Calculated properties

* clean Ru(0001), reaction Ru(chd)(CO)3 → C9H7O3Ru* + H* (by C-H scission; Ru(chd)(CO)3 = tricarbonyl(1,3-cyclohexadiene)ruthenium) at a full inhibitor layer of 3-hexyne (bound by hexyne → C6H9* + ½ H2; 3.2 per nm²), 1.57 nm² surface unit cell: r2SCAN+rVV10 (remark: not checked against measurements; an unconfirmed saddle; the inhibitors move aside, over an unknown barrier) TS energy relative to separated reactants 1.44 eV, surface reaction barrier starting from the adsorbed state 1.97 eV, transition-state destabilization by the inhibitor (positive if raised), inhibited minus uninhibited surface at their respective best sites 4.42 eV
* amorphous WO3 with 4.1 OH per nm² (a model of tungsten's native oxide), reaction [C4H12NSi]H* + Hf(NMe2)4 → [C4H12NSi]Hf(NMe2)3* + HNMe2 (Hf(NMe2)4 = tetrakis(dimethylamido)hafnium) at a full inhibitor layer of bis(dimethylamino)dimethylsilane (bound by SiMe2(NMe2)2 + 2 H* → SiC4H13N* + C2H7N; 2.0 per nm²), less one molecule per cell,, 1.46 nm² cell: HSE06-D3(BJ)//r2SCAN+rVV10 (remark: not checked against measurements; one patch of a glass that a learned potential made) TS energy relative to separated reactants -0.17 eV, surface reaction barrier starting from the adsorbed state 0.79 eV, reaction energy to the adsorbed products, relative to the separated reactants -0.88 eV, overall reaction energy, separated reactants to separated products -0.21 eV
* hydrogenated amorphous silicon, with 10% H (modelled as H12Si108), reaction Si-Si + H2O → Si-OH + H-Si of one molecule with one Si-Si bond, mean over 3 typical bonds: r2SCAN+rVV10 (remark: barely checked against measurements; a learned potential made the glass; some cells of the glass have a lower form; probably about 0.2 eV too low, to judge by coupled cluster on molecules; many such bonds gave no path; at some sites a higher saddle may lie on the way) energy of the activated complex relative to the free gas and the bare glass 2.21 eV
* clean Mo(110), reaction Ru(EtCp)2 → Ru(EtCp)* + EtCp* (Ru(EtCp)2 = bis(ethylcyclopentadienyl)ruthenium) at a full inhibitor layer of butanethiol (bound by BuSH → C4H9S* + ½ H2; 5.9 per nm²), less one molecule per cell,, 1.54 nm² surface unit cell: rev-vdW-DF2//r2SCAN+rVV10 (remark: not checked against measurements; from a constrained structure, not a true saddle; the inhibitors move aside, over an unknown barrier; the top may be a constrained point on the way into the layer) TS energy relative to separated reactants 2.87 eV, transition-state destabilization by the inhibitor (positive if raised), inhibited minus uninhibited surface at their respective best sites 5.03 eV
* clean W(110), reaction HfCpCl3 → C5H4Cl3Hf* + H* (by C-H scission; HfCpCl3 = trichloro(cyclopentadienyl)hafnium) at a full inhibitor layer of bis(dimethylamino)dimethylsilane (bound by SiMe2(NMe2)2 → SiC4H12N* + C2H6N*; 1.3 per nm²), 1.48 nm² surface unit cell: optB88-vdW//r2SCAN+rVV10 (remark: not checked against measurements; the inhibitors move aside, over an unknown barrier) TS energy relative to separated reactants 0.86 eV, surface reaction barrier starting from the adsorbed state 1.53 eV, transition-state destabilization by the inhibitor (positive if raised), inhibited minus uninhibited surface at their respective best sites 3.06 eV, reaction energy to the adsorbed products, relative to the separated reactants 0.09 eV
* amorphous SiO<sub>2</sub> surface with an OH density of 4.1 nm⁻², reaction O-H* + AlMe2(OiPr) → O-AlMe2* + iPrOH (AlMe2(OiPr) = isopropoxodimethylaluminium) at a full inhibitor layer of bis(dimethylamino)dimethylsilane (bound by SiMe2(NMe2)2 + H* → SiC4H12N* + C2H7N; 2.1 per nm²), less one molecule per cell,, 1.45 nm² surface unit cell: rev-vdW-DF2//r2SCAN+rVV10 (remark: not checked against measurements; one patch of a glass that a learned potential made; the reference layer relaxed to a lower form; the slab has a lower form) TS energy relative to separated reactants -0.68 eV, surface reaction barrier starting from the adsorbed state 0.73 eV, reaction energy to the adsorbed products, relative to the separated reactants -1.50 eV, overall reaction energy, separated reactants to separated products -0.20 eV
* amorphous SiOₓ with x = 1.75 (modelled as Si40O70), reaction Si-O + H2O → Si-OH + H-O of one molecule with one Si-O bond, mean over 3 typical bonds: rev-vdW-DF2 on r2SCAN+rVV10 geometries (remark: barely checked against measurements; the glass is a bond-switching model; probably about 0.2 eV too low, to judge by coupled cluster on molecules; a higher saddle may lie on the way; at some sites a higher saddle may lie on the way) energy of the activated complex relative to the free gas and the bare glass 1.33 eV, E<sub>a</sub> (from the molecule's lowest state next to the bond) 1.76 eV
* bare TiN(100), reaction RuCp2 → C10H9Ru* + H* (by C-H scission, on the surface's metal atoms; RuCp2 = bis(cyclopentadienyl)ruthenium) at a full inhibitor layer of butylphosphonic acid (bound by BuPO3H2 → PC4H10O3* + ½ H2; 5.6 per nm²), 1.78 nm² cell: optB88-vdW//r2SCAN+rVV10 (remark: not checked against measurements; a surface atom is drawn up, over an unknown barrier; from a constrained structure, not a true saddle; its electronic state is in doubt) TS energy relative to separated reactants 10.34 eV, surface reaction barrier starting from the adsorbed state 10.91 eV, transition-state destabilization by the inhibitor (positive if raised), inhibited minus uninhibited surface at their respective best sites 9.66 eV
* hydroxylated m-ZrO<sub>2</sub>(-111) slab carrying 4.5 bridging OH per nm², reaction MoCl5 → MoCl4* + Cl* at a full inhibitor layer of (dimethylamino)trimethylsilane (bound by SiMe3(NMe2) + H* → SiC3H9* + C2H7N; 3.0 per nm²), less one molecule per cell,, 1.33 nm² surface unit cell: r2SCAN+rVV10 (remark: not checked against measurements) TS energy relative to separated reactants -1.48 eV, surface reaction barrier starting from the adsorbed state 0.47 eV, transition-state destabilization by the inhibitor (positive if raised), inhibited minus uninhibited surface at their respective best sites 1.45 eV
* amorphous Al2O3 with 7.2 OH per nm², reaction Mo(CO)6 → Mo(CO)5* + CO at a full inhibitor layer of HCOOH (bound by HCOOH + OH* → CHO2* + H2O; 4.5 per nm²), 1.11 nm² cell: HSE06-D3(BJ)//r2SCAN+rVV10 (remark: not checked against measurements; from a constrained structure, not a true saddle; one patch of a glass that a learned potential made; the slab has a lower form) TS energy relative to separated reactants 1.76 eV, surface reaction barrier starting from the adsorbed state 2.41 eV
* bare Cu(111), reaction [C5H7O2]* + HfCp(NMe2)3 → NMe2* + [C5H7O2]Hf(C5H5)(NMe2)2* (HfCp(NMe2)3 = (cyclopentadienyl)tris(dimethylamido)hafnium) at a full inhibitor layer of acetylacetone (enol) (bound by Hacac → C5H7O2* + ½ H2; 2.7 per nm²), 1.48 nm² cell: r2SCAN+rVV10 (remark: not checked against measurements; an unconfirmed saddle) TS energy relative to separated reactants 0.72 eV, surface reaction barrier starting from the adsorbed state 1.43 eV
* β-Si3N4(0001) with 6.0 OH and 6.0 NH per nm², reaction N-H* + HfCl4 → N-HfCl3* + HCl, 1.50 nm² cell: optB88-vdW//r2SCAN+rVV10 (remark: r2SCAN+rVV10 missed its lab check on barriers; a higher saddle may lie on the way; a lower path may exist; other bonds change too; the slab has a lower form) TS energy relative to separated reactants 1.11 eV
* HfO<sub>2</sub> with an amorphous structure, reaction Hf-O + H2 → Hf-H + H-O of one molecule with one Hf-O bond, at one representative 2.17 Å Hf–O bond, attacked Hf coordinated by 7 O, leaving O by 4 Hf at 101°, 106° and 130° to that bond: r2SCAN+rVV10 (remark: barely checked against measurements; a learned potential made the glass; probably about 0.2 eV too low, to judge by coupled cluster on molecules; the search is unsure in glasses with a metal; the attacked bond doesn't fully break) energy of the activated complex relative to the free gas and the bare glass 2.18 eV, E<sub>a</sub> (from the molecule's lowest state next to the bond) 1.81 eV
* amorphous Ta<sub>2</sub>O<sub>5</sub> surface with an OH density of 4.7 nm⁻², reaction [C4H9S]* + Ru(tmm)(CO)3 → [C4H9S]Ru(tmm)(CO)2* + CO (Ru(tmm)(CO)3 = tricarbonyl(trimethylenemethane)ruthenium) at a full inhibitor layer of butanethiol (bound by BuSH + OH* → C4H9S* + H2O; 3.1 per nm²), 1.27 nm² surface unit cell: rev-vdW-DF2//r2SCAN+rVV10 (remark: not checked against measurements; an unconfirmed saddle; one patch of a glass that a learned potential made; the slab has a lower form) TS energy relative to separated reactants 1.41 eV, surface reaction barrier starting from the adsorbed state 1.96 eV
* amorphous TiO<sub>2</sub> surface with an OH density of 4.1 nm⁻², reaction O-H* + Hf(NMe2)4 → O-Hf(NMe2)3* + HNMe2 (Hf(NMe2)4 = tetrakis(dimethylamido)hafnium) at a full inhibitor layer of (dimethylamino)trimethylsilane (bound by SiMe3(NMe2) + H* → SiC3H9* + C2H7N; 3.4 per nm²), less one molecule per cell,, 1.46 nm² surface unit cell: HSE06-D3(BJ)//r2SCAN+rVV10 (remark: not checked against measurements; one patch of a glass that a learned potential made) TS energy relative to separated reactants -0.91 eV, surface reaction barrier starting from the adsorbed state 0.06 eV, transition-state destabilization by the inhibitor (positive if raised), inhibited minus uninhibited surface at their respective best sites 1.42 eV, reaction energy to the adsorbed products, relative to the separated reactants -2.12 eV, overall reaction energy, separated reactants to separated products -1.50 eV
* hydrogenated amorphous silicon nitride (SiN:H) with 20% H (modelled as Si44N62H26), reaction Si-N + CH3OH → Si-OCH3 + H-N of one molecule with one Si-N bond, at one 1.76 Å bond picked as typical, with the attacked Si bonded to 4 N, and the leaving N to 1 H and 2 Si at angles of 103° and 121° to the bond: rev-vdW-DF2 on r2SCAN+rVV10 geometries (remark: barely checked against measurements; the glass is a bond-switching model; probably about 0.2 eV too low, to judge by coupled cluster on molecules; the attacked bond doesn't fully break) energy of the activated complex relative to the free gas and the bare glass 2.60 eV
* AlN(0001) with every outermost Al atom capped, 75% by NH<sub>2</sub> and 25% by NH<sub>3</sub>, reaction Ru(cymene)(chd) → Ru(cymene)* + chd (Ru(cymene)(chd) = (1,3-cyclohexadiene)(p-cymene)ruthenium), 1.00 nm² surface unit cell: rev-vdW-DF2//r2SCAN+rVV10 (remark: r2SCAN+rVV10 missed its lab check on barriers; a lower path may exist; from a constrained structure, not a true saddle; the polar slab has an unscreened field) TS energy relative to separated reactants 2.02 eV